Calculated properties

compound, space group, case, functional, remark, work function φ [eV]
ordered RuSbTe0.5S0.5(0 0 1) surface, "P21, no. 4", 12.0 Å thick film, LAK, doubtful, 4.1
GaBSb2(11-20) surface, "R3m, no. 160", 6.0 Å thick film, DFT-PBEsol, -, 4.1